DFT results

At the r2SCAN with a full core hole level, an O atom (neighbours Ga at 1.87 Å (which has 4 O), Zn at 2.09 Å (4 O), In at 2.15 Å (5 O), In at 2.27 Å (6 O); 2.25 Å from the defect) at an O vacancy (charge +2; the missing O was bonded to 2 In, 1 Ga and 1 Zn; nearest metals In at 2.0 Å, Zn at 2.1 Å, Ga at 2.3 Å, In at 2.8 Å and In at 2.8 Å) in a-InGaZnO4 (cooling rate 3 K/ps) (remark: such values missed their lab check; a learned potential made the glass; includes a lasting rearrangement of the glass) shows a chemical shift of the O K absorption edge onset vs. the same atom with the defect absent of 0.41 eV and an O K-edge XAS centroid shift vs. the same atom in the defect-free structure of -0.21 eV.
According to r2SCAN with a full core hole, an O atom (neighbours Ga at 1.86 Å (which has 4 O), Ga at 1.87 Å (4 O), Zn at 2.32 Å (5 O), In at 2.42 Å (4 O); 3.23 Å from the defect) at an O vacancy (charge 0; the missing O was bonded to 1 In and 1 Ga; nearest metals Ga at 1.6 Å, In at 1.7 Å, Ga at 2.8 Å, Zn at 3.0 Å and Ga at 3.7 Å) in a-In–Ga–Zn–O with cation ratio In:Ga:Zn = 1:4:1 (remark: such values missed their lab check; a learned potential made the glass) has a chemical shift of the O K absorption edge onset vs. the same atom with the defect absent of -0.35 eV and an O K-edge XAS centroid shift vs. the same atom in the defect-free structure of 0.05 eV.
According to LAK with a full core hole on r2SCAN geometries, an O atom (of a hydroxyl; neighbours Ga at 1.88 Å (which has 4 O), Ga at 1.89 Å (5 O); H at 1.043 Å; 1.04 Å from the defect) at interstitial H (charge +1; as a hydroxyl; nearest metals Ga at 2.3 Å, Ga at 2.6 Å, Ga at 2.8 Å, Ga at 2.8 Å and Ga at 2.8 Å) in amorphous oxide of In and Ga in the atomic ratio 1:5 (remark: such values missed their lab check; a learned potential made the glass) has a chemical shift of the O K absorption edge onset vs. the same atom with the defect absent of 2.08 eV and an O K-edge XAS centroid shift vs. the same atom in the defect-free structure of 1.17 eV.
According to LAK with a full core hole on r2SCAN geometries, an O atom (neighbours Ga at 1.90 Å (which has 5 O), Zn at 1.93 Å (4 O), Zn at 1.97 Å (5 O), In at 2.64 Å (5 O); 2.66 Å from the defect) at an O vacancy (charge +2; the missing O was bonded to 2 In, 1 Ga and 1 Zn; nearest metals In at 2.4 Å, In at 2.5 Å, Ga at 2.6 Å, Zn at 2.9 Å and Zn at 3.0 Å) in amorphous In-Ga-Zn oxide (In:Ga:Zn = 3:2:1) (remark: such values missed their lab check; a learned potential made the glass) has a chemical shift of the O K absorption edge onset vs. the same atom with the defect absent of -0.55 eV and an O K-edge XAS centroid shift vs. the same atom in the defect-free structure of -0.06 eV.
According to r2SCAN with a full core hole, the O atom (of those within 4 Å) whose 1s level changes most at an O vacancy (charge +2) in amorphous oxide of In and Zn in the atomic ratio 1:5 (remark: such values missed their lab check; a learned potential made the glass; some sites aren't minima in HSE06; some sites include a lasting rearrangement of the glass) has an O K-edge onset shift relative to the same atom without the defect, averaged over the 3 sites bonded to 2 In and 2 Zn of -0.14 eV, an O K-edge onset shift relative to the same atom without the defect, averaged over the 11 sites bonded to 1 In and 3 Zn of -0.35 eV, a per-atom defect-induced shift of the O K-edge onset, averaged over the 9 O sites coordinated by 4 Zn of 0.14 eV, a ⟨ΔE_centroid⟩ (O K-edge XAS, same atom with defect minus without, mean over 25 sites) of -0.12 eV, an O K-edge XAS center-of-mass shift relative to the same atom with no defect (bottom of the range over 25 sites) of -0.78 eV and a maximum signed shift among 25 sites of the O K-edge NEXAFS centroid from that of the same atom in the defect-free cell of 0.35 eV.
According to LAK with a full core hole on r2SCAN geometries, an O atom (neighbours Ga at 1.90 Å (which has 5 O), In at 2.16 Å (5 O), In at 2.17 Å (6 O); 3.92 Å from the defect) at an O vacancy (charge 0; the missing O was bonded to 1 In and 2 Ga; nearest metals Ga at 1.4 Å, Ga at 1.7 Å, In at 2.3 Å, Ga at 3.5 Å and Zn at 3.6 Å) in amorphous In-Ga-Zn oxide (In:Ga:Zn = 2:3:1) (remark: such values missed their lab check; a learned potential made the glass) has a chemical shift of the O K absorption edge onset vs. the same atom with the defect absent of -0.42 eV and an O K-edge XAS centroid shift vs. the same atom in the defect-free structure of -0.10 eV.